Computed values

Calculations on BeSO4 (I-4) with BSE on r2SCAN yield a linear dichroism of the Be K edge of 1.32 Mb and a depth of the Be K edge's first peak under the conduction band by the Bethe-Salpeter equation of 1.8 eV.
With BSE on r2SCAN, we obtain for monoclinic AsBe2P3Si2 (No. 5) a linear dichroism of the Be K edge of 1.15 Mb and a depth of the Be K edge's first peak under the conduction band by the Bethe-Salpeter equation of -2.2 eV.